Task: estimate the HSE06 on r²SCAN geometries result for an O atom (bonded to 2 In and 1 Ga; 2.76 Å from the defect) at interstitial H (charge -1; as H on metal; nearest metals Zn at 1.7 Å, In at 2.0 Å, Ga at 2.7 Å, In at 3.2 Å and In at 3.3 Å) in amorphous InGaZnO_x (In/Ga/Zn molar ratio 2/1/1) (remark: such values missed their lab check; a learned potential made the glass; usually not the lowest form at this charge).
Answer: C_Q(¹⁷O) 5.03 MHz

Q: What does LAK on r²SCAN geometries give for an O atom (bonded to 2 In and 2 Zn; to 2 In and 1 Zn without the defect; 3.61 Å from the defect) at interstitial H (charge -1; as H on metal; nearest metals Zn at 1.8 Å, In at 1.9 Å, Zn at 2.4 Å, In at 3.3 Å and Zn at 3.4 Å) in amorphous InGaZnO_x (In/Ga/Zn molar ratio 2/1/2) (remark: such values missed their lab check; a learned potential made the glass; usually not the lowest form at this charge; the sign means little, as η is near 1)?
A: The C_Q(¹⁷O) is -2.17 MHz.

Task: estimate the r²SCAN+rVV10 result for a polar o-phase (Pca21) ZrO2 (001) film with 6 layers of metal ions and vacuum on both sides (polar axis c, 1×2 cell, with 2 × (OH⁻ added on the positive face and H⁺ added on the negative face), doped with 1 Al for Zr and 1 interstitial H per 53 Å² cell, dopants in the middle layers) (remark: not checked against measurements; sensitive to the arrangement of H; the k-mesh can miss a band edge).
Answer: ionization energy at the positive polar face 6.93 eV, ionization energy of the negative polar surface 5.88 eV, electron affinity χ of the positively poled surface 2.76 eV, electron affinity of the negative polar surface 1.71 eV and calculated bandgap (counting any surface states) 4.17 eV

Task: estimate the ωB97M-V//ωB97X-D3(BJ) result for the gas-phase dissociation Ta(vinyl)Cl4⁻ → Ta(vinyl)Cl3⁻ (rearranged) + Cl (remark: not checked against measurements).
Answer: fragmentation energy at 0 K 3.89 eV

Task: estimate the r2SCAN result for an O vacancy (charge +1; the missing O was bonded to 2 In and 1 Ga; nearest metals Ga at 1.9 Å, In at 2.1 Å, In at 2.7 Å, Ga at 3.5 Å and Ga at 3.5 Å) in non-crystalline In-Ga oxide of metal composition In:Ga = 1:2 (remark: not checked against measurements; a learned potential made the glass; this form is never the stable one in HSE06).
Answer: RMS field spread σB of the whole In, Ga and H EPR hyperfine pattern about its center of gravity 157.1 mT, standard deviation of the full EPR spectrum due to In, Ga and H hyperfine splittings excluding the largest-contributing nucleus 50.7 mT and participation ratio P of the spin distribution (~180-atom cell, whole cell = 1) 0.043

Q: What does r²SCAN+rVV10 give for Al0.83Sc0.17N (wurtzite), La content 12.5% of cation sites (no applied stress, one SQS realization with cell contents Al34Sc8La6N48) (remark: the same calculation in HSE06 missed its lab check)?
A: The calculated bandgap (counting any defect levels) is 2.65 eV.

Q: What does LDA give for a stack of MoS2, MoS2 and WS2 (bottom to top) in AbA BaB AbA stacking (sites lettered from the bottom, anions in capitals, strained to a common lattice) (remark: not checked against measurements)?
A: The Δz between the facing atomic planes of layers 1 and 2 (bottom layer = 1) is 2.925 Å and the Δz between the facing atomic planes of layers 2 and 3 (bottom layer = 1) is 2.939 Å.

Task: estimate the r²SCAN on r²SCAN+rVV10 geometries result for a substrate-free HfO2 film 3 cation layers thick, cut parallel to the (100) plane of the tetragonal P42/nmc crystal (bare slab, Miller indices for a 3.6 × 3.6 × 5.2 Å cell) (remark: not checked against measurements).
Answer: bulk energy of the parent phase with respect to monoclinic P21/c bulk 147.5 meV per cation

Q: What does unimolecular rate theory on CCSD(T)//PBE0-D3(BJ) give for gaseous C2H2 (10 Pa in 100 Pa of N2) (remark: the same calculation in ωB97M-V missed its lab check on main-group rates; faster routes may be missing)?
A: The lg(k_upper / s⁻¹) at 100 °C, one-step unimolecular decomposition, sum over channels is -63.9, the lg(k_upper / s⁻¹) at 200 °C, one-step unimolecular decomposition, sum over channels is -47.7, the lg(k_upper / s⁻¹) at 300 °C, one-step unimolecular decomposition, sum over channels is -37.2 and the lg(k_upper / s⁻¹) at 400 °C, one-step unimolecular decomposition, sum over channels is -29.8.

Q: What does ωB97M-V without VV10//ωB97X-D3(BJ) give for gaseous ZrF2(NMe2) (name: (dimethylamido)difluorozirconium) (remark: not checked against measurements)?
A: The mean static electronic polarizability volume α′ is 12.6 Å³.

Q: What does r²SCAN+rVV10 give for RuO4 adsorbed on bare θ-TaN(0001), ending in Ta (coverage 1.12 per nm², intact) (remark: partly dissociated, with a bond stretched by over 18%; the surface is metastable, as it has a lower form; at best metastable, as a reacted form is lower in r2SCAN+rVV10)?
A: The shortest bond length between an O atom of the adsorbate and an Ta atom of the surface is 2.08 Å and the largest-magnitude change in Ru-O bond length on adsorption (signed) is 0.427 Å.

Q: What does scalar-relativistic CCSD(T) give for a two-atom system of uncharged Li and Mn in free space (lowest state found, referenced to the free atoms) (remark: not checked against measurements)?
A: The interaction energy ΔE_int at 0.3 Å is 704.3 eV, the interaction energy ΔE_int at 0.35 Å is 478.1 eV, the interaction energy ΔE_int at 0.4 Å is 336.6 eV, the interaction energy ΔE_int at 0.45 Å is 245.0 eV, the interaction energy ΔE_int at 0.5 Å is 183.6 eV and the interaction energy ΔE_int at 0.6 Å is 109.2 eV.

Q: What does r2SCAN give for a Ga atom (neighbours O at 1.84, 1.88 and 1.89 Å; H at 1.59 Å; nearest metal Ga at 2.88 Å; 1.59 Å from the defect) at an O vacancy holding one H (charge -1; as H on metal; the missing O was bonded to 2 In and 1 Ga; nearest metals Ga at 1.9 Å, In at 2.2 Å, In at 2.5 Å, In at 3.5 Å and In at 3.7 Å) in amorphous In-Ga-Zn oxide (In:Ga:Zn = 3:1:1) (remark: such values missed their lab check; a learned potential made the glass; it may ionize in a larger cell; metals trap two of the electrons, and in HSE06 such forms are almost never as stable as charge +1)?
A: The NQCC C_Q for Ga-71 is 16.7 MHz and the EFG asymmetry parameter η is 0.80.

Task: estimate the PBE0-D3(BJ)//ωB97X-D3(BJ) result for gaseous MoCl3I (name: trichloroiodomolybdenum) (remark: the singlet is spin-contaminated, so the true gap is probably about twice this).
Answer: electronic energy difference (singlet minus triplet) 0.35 eV

Task: estimate the r2SCAN result for wurtzite-type Al0.67Sc0.33N with magnesium substituted on 8.33% and titanium on 8.33% of the cation sites (no applied stress, one SQS realization with cell contents Al24Sc16Ti4Mg4N48) (remark: not checked against measurements).
Answer: unit-cell parameter a 3.323 Å and cell length c 4.957 Å

Q: What does r2SCAN give for the Mo(110)/TiN/Mo(110) heterostructure with bcc Mo and a melt-and-quench TiN layer of about 5 Å (3-sample average of small cells, stacking order bottom to top, parallel close-packed rows) (remark: this method missed its lab check; a learned potential made the glass; the film has reacted with the leads)?
A: The rigid W_sep at the weakest rigid cut is 4.97 J/m² and the relaxed W_sep at the weakest rigid cut is 3.62 J/m².

Task: estimate the HISS result for interstitial B in zinc-blende SiGe (F-43m) (an ordered alloy, net spin 0 μB at charge +1 and 1 μB at charge 0, in a metastable form at charge +1) (remark: one charge is never the lowest (negative U); this method missed its lab check).
Answer: (+1/0) donor level above the valence band 0.78 eV and (+1/0) donor level below the conduction band 0.57 eV

Task: estimate the r²SCAN-D4//ωB97X-D3(BJ) result for gaseous SeEtF (name: ethylfluoroselenium) (remark: not checked against measurements).
Answer: vertical ionization energy 8.76 eV, adiabatic ionisation potential (AIP) 8.67 eV, adiabatic electron affinity Eea 1.04 eV and anion vertical detachment energy 2.40 eV

Q: What does ωB97M-V//ωB97X-D3(BJ) give for the gas-phase reaction C6H5NH2 + Si(O)(OSiH3)2 → Si(OH)(OSiH3)2(NHC6H5) (second reactant: a molecular model of a silanone, which is an Si=O; surface modeled: silica)?
A: The Eckart tunneling correction factor for the highest transition state at 100 °C is 1, the Eckart tunneling correction factor for the highest transition state at 200 °C is 1, the Eckart tunneling correction factor for the highest transition state at 300 °C is 1 and the Eckart tunneling correction factor for the highest transition state at 400 °C is 1.

Task: estimate the ωB97X-D3(BJ) result for gaseous Hf(NMe2)(OEt)⁺ (doublet, cation of: (dimethylamido)(ethoxo)hafnium).
Answer: zero-point energy EZP 4.183 eV

Q: What does r²SCAN+rVV10 give for a substrate-free Hf0.5Zr0.5O2 film 5 cation layers thick, cut parallel to the (101) plane of the tetragonal P42/nmc crystal (indexing basis (a, b, c) = (3.6, 3.6, 5.2) Å, interleaved Hf and Zr planes, ε∥ = -3% (biaxial), both faces bare) (remark: not checked against measurements)?
A: The mean Bader charge of the cations in cation layer 1 from the face the polarization points toward is 2.67 e, the mean Bader charge of the cations in cation layer 2 from the face the polarization points toward is 2.68 e, the mean Bader charge of the cations in cation layer 3 from the face the polarization points toward is 2.68 e, the mean Bader charge of the cations in cation layer 4 from the face the polarization points toward is 2.68 e and the mean Bader charge of the cations in cation layer 5 from the face the polarization points toward is 2.68 e.

Q: What does ωB97X-D3(BJ) give for the reactant complex of the gas-phase reaction MoH2Cp2 + Si(OH)(NH2)3 → MoH2(OSi(NH2)3)Cp + CpH (singlet; second reactant: a molecular model of a silanol on nitride; surface modeled: silicon nitride)?
A: The H–C separation for the bond created by the reaction is 2.70 Å and the H-C Mayer bond order (bond formed by the reaction) is 0.00.

Task: estimate the r²SCAN+rVV10 result for one Pt atom on free-standing monolayer 1H-MoSe2 with a vacancy of one Mo and three of its Se neighbours (cut from the upper face) (where it lands from below).
Answer: Bader charge of Pt -0.38 e, Hirshfeld magnetic moment of Pt 0.00 Bohr magnetons, total spin magnetic moment 0 Bohr magnetons, shortest Pt–Se distance d_min 2.41 Å and shortest Pt–Mo distance d_min 2.95 Å

Task: estimate the RPBE + Boltzmann transport result for tetragonal Pd2Si2Y (I4/mmm, no. 139) (remark: the same calculation in r2SCAN missed its lab check).
Answer: a-axis phonon-limited resistivity at 673 K 54.2 μΩ-cm, c-axis phonon-limited resistivity at 673 K 23.1 μΩ-cm and direction-averaged phonon-limited resistivity at 673 K 37.4 μΩ-cm